Simulation summary

optB88-vdW//r2SCAN+rVV10 predicts that bis(1-dimethylamino-2-propoxo)copper adsorbed on a full inhibitor layer of (dimethylamino)trimethylsilane (bound by SiMe3(NMe2) + H* → SiC3H9* + C2H7N; 2.8 per nm²), less one molecule per cell, on amorphous SiO2 with 4.1 OH per nm² (1.45 nm² cell) (remark: not checked against measurements; one patch of a glass that a learned potential made; the slab has a lower form) has a molecular adsorption energy (negative if bound) of -1.43 eV.
HSE06-D3(BJ)//r2SCAN+rVV10 gives HfCl4 adsorbed on a full inhibitor layer of methanethiol (bound by MeSH + OH* → CH3S* + H2O; 3.3 per nm²), less one molecule per cell, on a-HfO2 (6.7 OH/nm²) (1.19 nm² cell) (remark: not checked against measurements; one patch of a glass that a learned potential made) a molecular adsorption energy (negative if bound) of -1.87 eV.
r2SCAN+rVV10 gives tetrakis(tert-butoxo)hafnium adsorbed on bare TiN(100) (1.78 nm² cell) (remark: not checked against measurements) a molecular adsorption energy (negative if bound) of -3.72 eV.
optB88-vdW//r2SCAN+rVV10 predicts that tricarbonyl(trimethylenemethane)ruthenium adsorbed on a full inhibitor layer of ethanol (bound by EtOH + OH* → C2H5O* + H2O; 3.4 per nm²), less one molecule per cell, on model native oxide of Mo: a-MoO3, 4.1 OH nm⁻² (1.46 nm² cell) (remark: not checked against measurements; one patch of a glass that a learned potential made) has a molecular adsorption energy (negative if bound) of -0.91 eV.
rev-vdW-DF2//r2SCAN+rVV10 predicts that bis(ethylcyclopentadienyl)ruthenium adsorbed on a full inhibitor layer of (tert-butyl)(dimethylamino)dimethylsilane (bound by SiMe2(tBu)(NMe2) → SiC8H20N* + ½ H2; 1.9 per nm²), less one molecule per cell, on clean Ru(0001) (1.57 nm² cell) (remark: not checked against measurements; the inhibitors move aside, over an unknown barrier) has a molecular adsorption energy (negative if bound) of -1.40 eV.
optB88-vdW//r2SCAN+rVV10 gives tetrakis(dimethylamido)hafnium adsorbed on a full inhibitor layer of acetic acid (bound by AcOH + OH* → C2H3O2* + H2O; 4.5 per nm²) on hydroxylated ZrO2(-111) in the monoclinic phase, with 4.5 bridging OH/nm² (1.33 nm² cell) (remark: not checked against measurements) a molecular adsorption energy (negative if bound) of -1.08 eV.
rev-vdW-DF2//r2SCAN+rVV10 predicts that MoCl5 adsorbed on a full inhibitor layer of butanethiol (bound by BuSH → C4H9S* + ½ H2; 6.1 per nm²), less one molecule per cell, on clean W(110) (1.48 nm² cell) (remark: not checked against measurements; it binds more strongly between the inhibitors; the adsorbed precursor is ionized, so this holds only at about one per cell; the reference layer relaxed to a lower form) has a molecular adsorption energy (negative if bound) of -1.75 eV.
optB88-vdW//r2SCAN+rVV10 predicts that MoCl5 adsorbed on a full inhibitor layer of aniline (bound by aniline + OH* → C6H6N* + H2O; 3.6 per nm²), less one molecule per cell, on OH-terminated wz-CoO(0001), 5.7 bridge-bonded OH per nm², a model for cobalt's native oxide (1.40 nm² cell) (remark: not checked against measurements; includes a rearrangement of the surface; the reference layer relaxed to a lower form; this method nearly closes the oxide's gap) has a molecular adsorption energy (negative if bound) of -2.41 eV.
HSE06-D3(BJ)//r2SCAN+rVV10 predicts that HfCl4 adsorbed on a full inhibitor layer of (dimethylamino)trimethylsilane (bound by SiMe3(NMe2) + H* → SiC3H9* + C2H7N; 2.8 per nm²), less one molecule per cell, on hydroxylated w-ZnO(0001) with 5.6 bridging OH nm⁻² (1.44 nm² cell) (remark: not checked against measurements; includes a rearrangement of the surface; the polar slab has an unscreened field) has a molecular adsorption energy (negative if bound) of -3.90 eV.
rev-vdW-DF2//r2SCAN+rVV10 gives bis(ethylcyclopentadienyl)ruthenium adsorbed on a full inhibitor layer of butyltrihydroxysilane (bound by Si(nBu)(OH)3 → SiC4H11O3* + ½ H2; 5.4 per nm²) on clean Cu(111) (1.48 nm² cell) (remark: not checked against measurements; the reference layer relaxed to a lower form) a molecular adsorption energy (negative if bound) of -0.45 eV.
HSE06-D3(BJ)//r2SCAN+rVV10 predicts that MoCl5 adsorbed on a full inhibitor layer of pinacolborane (bound by HBpin + H* → BC6H12O2* + H2; 2.7 per nm²) on a-Al2O3 (7.2 OH/nm²) (1.11 nm² cell) (remark: not checked against measurements; one patch of a glass that a learned potential made; the slab has a lower form) has a molecular adsorption energy (negative if bound) of -0.79 eV.
r2SCAN+rVV10 gives MoF6 adsorbed on 2×1-reconstructed Ge(100) with both atoms of each dimer terminated by one H apiece (1.28 nm² cell) (remark: not checked against measurements; an electron probably moves on adsorption) a molecular adsorption energy (negative if bound) of -0.67 eV.
r2SCAN+rVV10 predicts that MoF6 adsorbed on a full inhibitor layer of butylphosphonic acid (bound by BuPO3H2 → PC4H10O3* + ½ H2; 5.9 per nm²) on bare Mo(110) (1.54 nm² cell) (remark: not checked against measurements; the adsorbed precursor is ionized, so this holds only at about one per cell) has a molecular adsorption energy (negative if bound) of -1.52 eV.
r2SCAN+rVV10 gives dicarbonyl(cyclopentadienyl)cobalt adsorbed on a full inhibitor layer of (dimethylamino)trimethylsilane (bound by SiMe3(NMe2) → SiC5H14N* + ½ H2; 2.0 per nm²) on bare Co(0001) (1.47 nm² cell) (remark: not checked against measurements) a molecular adsorption energy (negative if bound) of -1.76 eV.
rev-vdW-DF2//r2SCAN+rVV10 gives MoOCl4 adsorbed on Si(100)-(2×1), with one NH2 and one H on each dimer, and every NH2 on the same side of the row (1.18 nm² cell) (remark: not checked against measurements; an electron probably moves on adsorption) a molecular adsorption energy (negative if bound) of -1.32 eV.
rev-vdW-DF2//r2SCAN+rVV10 predicts that tricarbonyl(2,3-dimethylbutadiene)ruthenium adsorbed on β-Si3N4(0001) with 6.0 Si-H and 6.0 NH per nm² (1.50 nm² cell) (remark: not checked against measurements) has a molecular adsorption energy (negative if bound) of -0.54 eV.
optB88-vdW//r2SCAN+rVV10 predicts that (cyclopentadienyl)trimethoxohafnium adsorbed on amorphous-like RuO2 layer on Ru(0001) with 3.8 surface OH per nm² (modelling Ru's native oxide) (1.57 nm² cell) (remark: not checked against measurements; includes a change of the surface's moments; includes a rearrangement of the surface; its electronic state is in doubt; one patch of a glass that a learned potential made) has a molecular adsorption energy (negative if bound) of -2.33 eV.
optB88-vdW//r2SCAN+rVV10 gives H2 adsorbed on a full inhibitor layer of trimethoxy(propyl)silane (bound by Si(nPr)(OMe)3 → SiC6H15O3* + ½ H2; 1.8 per nm²) on clean Pt(111) (1.67 nm² cell) (remark: r2SCAN+rVV10 missed its lab check on layers' densities and losses) a molecular adsorption energy (negative if bound) of -0.08 eV.
optB88-vdW//r2SCAN+rVV10 gives tetrakis(dimethylamido)hafnium adsorbed on a full inhibitor layer of 3-hexyne (bound by hexyne + H* → C6H11*; 2.7 per nm²), less one molecule per cell, on amorphous WO3 with 4.1 OH per nm² (a model of tungsten's native oxide) (1.46 nm² cell) (remark: not checked against measurements; one patch of a glass that a learned potential made) a molecular adsorption energy (negative if bound) of -1.29 eV.
rev-vdW-DF2//r2SCAN+rVV10 predicts that MoO2Cl2 adsorbed on a full inhibitor layer of (dimethylamino)trimethylsilane (bound by SiMe3(NMe2) → SiC5H14N* + ½ H2; 1.9 per nm²) on bare cubic-phase TaN(100) with a distortion (1.54 nm² cell) (remark: not checked against measurements; its electronic state is in doubt; the ideal slab's distortion is peculiar to this cell) has a molecular adsorption energy (negative if bound) of -5.10 eV.